Calculated properties

As1 Ga3 Sb2 (I-4m2, tetragonal) / MACE-MPA-0 (machine-learned potential) / Voigt–Reuss–Hill shear modulus: 26.90 GPa / polycrystalline Young's modulus (Hill): 68.55 GPa / c11: 91.87 GPa / c12: 18.68 GPa / c13: 40.04 GPa / c33: 73.94 GPa
Fe2 Ni1 Pt1 (R3m, rhombohedral) / MACE-MPA-0 (machine-learned potential) / Voigt–Reuss–Hill shear modulus: 48.79 GPa / polycrystalline Young's modulus (Hill): 133.7 GPa / c11: 283.1 GPa / c12: 133.6 GPa / c13: 108.7 GPa / c33: 275.2 GPa
Ir1 Li2 Mo1 O6 (R3, rhombohedral) / PET-OMat-S (machine-learned potential) / Voigt–Reuss–Hill shear modulus: 93.39 GPa / polycrystalline Young's modulus (Hill): 232.9 GPa / c11: 270.5 GPa / c12: 64.92 GPa / c13: 117.3 GPa / c33: 241.3 GPa
Ta2W2CN (P2/m) / MACE-MPA-0 (machine-learned potential) / Voigt–Reuss–Hill shear modulus: 91.90 GPa / polycrystalline Young's modulus (Hill): 248.3 GPa / Poisson's ratio (Voigt–Reuss–Hill average): 0.351 / polycrystalline P-wave velocity: 4.971 km/s / shear sound speed (polycrystalline): 2.383 km/s / Debye temperature from elastic wave velocities: 340.0 K
Al1 Ga2 N3 (Imm2, orthorhombic), at 8 GPa / GGA-PBEsol / Voigt–Reuss–Hill shear modulus: 111.3 GPa / polycrystalline Young's modulus (Hill): 286.9 GPa / Poisson's ratio (Voigt–Reuss–Hill average): 0.288 / polycrystalline P-wave velocity: 8.313 km/s / shear sound speed (polycrystalline): 4.533 km/s
Nb3 Ru4 Ti1 (P4/mmm, tetragonal) / SevenNet-0 (machine-learned potential) / Voigt–Reuss–Hill shear modulus: 24.04 GPa / polycrystalline Young's modulus (Hill): 69.70 GPa / c11: 247.8 GPa / c12: 222.9 GPa / c13: 219.1 GPa / c33: 261.5 GPa
Ag5 Cu1 Sn2 (Pm, monoclinic) / MACE-MPA-0 (machine-learned potential) / Voigt–Reuss–Hill shear modulus: 17.99 GPa / polycrystalline Young's modulus (Hill): 49.63 GPa
ordered Sn₀.₅Ge₀.₂₅Si₀.₂₅ (P-4m2, tetragonal) / DFT-LDA / Voigt–Reuss–Hill shear modulus: 41.13 GPa / polycrystalline Young's modulus (Hill): 100.8 GPa / c11: 122.4 GPa / c12: 20.11 GPa / c13: 41.38 GPa
F2 N2 Sn1 V1 (Pm, monoclinic) / PET-OMat-S (machine-learned potential) / Voigt–Reuss–Hill shear modulus: 49.08 GPa / polycrystalline Young's modulus (Hill): 133.8 GPa
Cd2 Hg1 S5 Zn2 (Cm, monoclinic) / Stillinger-Weber (force field) / Voigt–Reuss–Hill shear modulus: 32.50 GPa / polycrystalline Young's modulus (Hill): 84.93 GPa
Co1 Sn8 Zn1 (C222, orthorhombic) / PET-OMat-S (machine-learned potential) / Voigt–Reuss–Hill shear modulus: 18.39 GPa / polycrystalline Young's modulus (Hill): 48.94 GPa
Ag9 Ni1 (P-6m2, hexagonal) / EAM (force field) / Voigt–Reuss–Hill shear modulus: 32.10 GPa / polycrystalline Young's modulus (Hill): 87.62 GPa / c11: 159.8 GPa / c12: 95.37 GPa / c13: 71.37 GPa / c33: 175.3 GPa
Ge1 Mg1 N2 (R-3m, rhombohedral) / PET-OMat-S (machine-learned potential) / Voigt–Reuss–Hill shear modulus: 139.9 GPa / polycrystalline Young's modulus (Hill): 336.6 GPa / ΔE (vs. Pna21 phase): 248.6 meV/atom / Poisson's ratio (Voigt–Reuss–Hill average): 0.203 / polycrystalline P-wave velocity: 8.383 km/s / shear sound speed (polycrystalline): 5.116 km/s
cubic RbCdCl3 (Pm-3m) / PW91 / Voigt–Reuss–Hill shear modulus: 13.27 GPa / polycrystalline Young's modulus (Hill): 34.81 GPa / c11: 55.57 GPa / c12: 18.32 GPa / c44: 10.55 GPa
Ag2GeS3 (Cc) / SevenNet-0 (machine-learned potential) / Voigt–Reuss–Hill shear modulus: 9.51 GPa / polycrystalline Young's modulus (Hill): 26.60 GPa / Poisson's ratio (Voigt–Reuss–Hill average): 0.398 / polycrystalline P-wave velocity: 3.478 km/s / shear sound speed (polycrystalline): 1.432 km/s / Debye temperature from elastic wave velocities: 169.8 K
Cu1 I1 Mg1 P1 (P4/mmm, tetragonal) / PET-OMat-S (machine-learned potential) / Voigt–Reuss–Hill shear modulus: 14.25 GPa / polycrystalline Young's modulus (Hill): 39.70 GPa / c11: 85.88 GPa / c12: 84.03 GPa / c13: 29.02 GPa / c33: 105.7 GPa